First-principles data

| Formula | Symmetry | System | Method | Remark | Isotropic ²⁹Si hyperfine coupling a [MHz] | Axial ²⁹Si hyperfine coupling b (A∥ = a + 2b) [MHz] |
|---|---|---|---|---|---|---|
| 3C-CSi | F-43m, #216 | P(Si)-V(Si), 3C polytype, charge 0, spin 3/2, about Cs symmetry, nucleus: Si with 4 C at 1.84 to 1.90 Å, 3.72 Å from the atom with the most spin, mean of 2 alike | HSE06 | the isotropic part lacks core polarization | 9.57 | 0.17 |